DFT results

* Ba2SnZn (Fm-3m): HSE06 (remark: doubtful: the gap is so narrow that the bands may be crossed or inverted) calculated direct band gap 0.394 eV